Computed values

Ni on the Ti site at the (131) twin boundary in C54 TiSi2 (solute coverage of one atom per 0.73 nm², a < b < c setting) was studied in RPBE (remark: not checked against measurements), where its Rice-Wang strengthening energy per solute atom (positive = strengthening, negative = embrittling), solute left at its as-cleaved site equals -0.36 eV. Zn substituting for Al at the Σ5 (310)[001] symmetric tilt grain boundary in L12 Al3Sc (one solute atom per 1.06 nm²) was studied in r2SCAN (remark: not checked against measurements), where its ΔW_sep per solute atom (Rice-Wang), solute at the most stable site of either fracture surface, negative for embrittlement equals 0.13 eV, its Δ(2γ_int), solute at its most stable site on either fracture surface equals 0.02 J m-2 and its surface segregation energy from a substitutional site in bulk Al3Sc, solute at its most stable site on either fracture surface (negative if bound) equals -0.14 eV. Mg at the coincidence interface of Ru(0001) with Ta-terminated WC-type TaN(0001) (one solute atom per 1.01 nm², matched at 16:13 surface cells, rotated by 13.9°, TaN strained by 2.2% and 2.2%) was studied in PBEsol (remark: the same calculation in r2SCAN missed its lab check; an idealized interface, with no sites tried inside the TaN; the conductor would break within itself first), where its ΔW_sep per solute atom (Rice-Wang), solute on the Ru fracture surface, negative for embrittlement equals -1.50 eV. Within PBEsol, interstitial F at the coincidence interface of B20 CoSi(001) with TiN(001) (one solute per 0.77 nm² of interface, lattice-matched at 4:9 surface cells with a 0° twist, mismatch strain of -2.4% and -2.4% taken up by TiN) (remark: the same calculation in r2SCAN missed its lab check; an idealized interface, with no sites tried inside the TiN; the interface was relaxed in a higher electronic state) is found to have a change in Griffith work of interfacial separation per solute atom (Rice-Wang, negative if embrittling), solute on the CoSi fracture surface of -2.02 eV. argon at the Σ13 (431)[-111] symmetric tilt boundary of body-centered cubic Mo (A = 1.01 nm² per solute) was studied in PBEsol (remark: only its sign in r2SCAN was checked against measurements), where its Rice-Wang strengthening energy per solute atom (positive = strengthening, negative = embrittling), solute left at its as-cleaved site equals -4.94 eV. interstitial O at the coincidence interface of tetragonal MoSi2(110) with Ru(0001) (one solute atom per 1.24 nm², matched at 7:19 surface cells, rotated by 4.2°, Ru strained by 1.6% and 1.3%) was studied in RPBE (remark: the same calculation in r2SCAN missed its lab check; an idealized interface, with no sites tried inside the Ru; the conductor would break within itself first), where its ΔW_sep per solute atom (Rice-Wang), solute on the Ru fracture surface, negative for embrittlement equals -2.58 eV. boron segregated at the Ir(111)∥TiN(001) coincidence interface (one solute per 1.02 nm² of interface, lattice-matched at 16:11 surface cells with a 4.3° twist, mismatch strain of 3.6% and 0.3% taken up by TiN) was studied in RPBE (remark: the same calculation in r2SCAN missed its lab check; an idealized interface, with no sites tried inside the TiN), where its ΔW_sep per solute atom (Rice-Wang), solute on the Ir fracture surface, negative for embrittlement equals 1.17 eV. Sn at the coincidence-site interface formed by joining Cu(111) to W(110) (1 solute per 1.11 nm², 10:8 surface unit cell match, twist angle 5.3°, W strain -0.3% and -2.3%) was studied in r2SCAN (remark: this method missed its lab check; an idealized interface, with no sites tried inside the W; the conductor would break within itself first), where its ΔW_sep per solute atom (Rice-Wang), solute on the Cu fracture surface, negative for embrittlement equals -1.28 eV and its change in work of separation per unit area (solute on the Cu fracture surface) equals -0.19 J m-2. Within RPBE, Zn-segregated Cu(111)/3C-SiC(-1-1-1) coincidence interface, C-terminated (one solute per 0.72 nm² of interface, lattice-matched at 13:9 surface cells with a 13.9° twist, mismatch strain of -1.4% and -1.4% taken up by SiC) (remark: the same calculation in r2SCAN missed its lab check; an idealized interface, with no sites tried inside the SiC) is found to have a ΔW_sep per solute atom (Rice-Wang), solute on the Cu fracture surface, negative for embrittlement of -0.14 eV. Within r2SCAN, Ni substituting for Co at the Σ5 (310)[001] symmetric tilt grain boundary in fluorite CoSi2 (one solute atom per 0.89 nm²) (remark: not checked against measurements; the host has moments that may be an artifact; the fracture surfaces are metastable) is found to have a ΔW_sep per solute atom (Rice-Wang), solute at the most stable site of either fracture surface, negative for embrittlement of -0.10 eV, a Δ(2γ_int), solute at its most stable site on either fracture surface of -0.02 J m-2 and a surface segregation energy from a substitutional site in bulk CoSi2, solute at its most stable site on either fracture surface (negative if bound) of -0.23 eV. Within PBEsol, Li-doped Cu Σ5 (310)[001] symmetric tilt grain boundary (fcc) (A = 0.81 nm² per solute) (remark: only its sign in r2SCAN was checked against measurements) is found to have a Rice-Wang strengthening energy per solute atom (positive = strengthening, negative = embrittling), solute left at its as-cleaved site of -0.22 eV. Within r²SCAN+rVV10, Sb substituting for Si at the coincidence interface of Si-terminated CoSi2(111) with two sheets of graphene (one solute atom per 1.10 nm², matched at 3:7 surface cells, rotated by 10.9°, graphene strained by 0.1% and 0.1%) (remark: the same calculation in r2SCAN missed its lab check; an idealized interface, with no sites tried inside the graphene) is found to have a Rice-Wang work-of-separation change ΔW_sep per segregated atom ending up on the exposed graphene (positive if strengthening) of 4.59 eV and a work-of-separation change per unit area (solute on the graphene free surface after fracture) of 0.67 J m-2.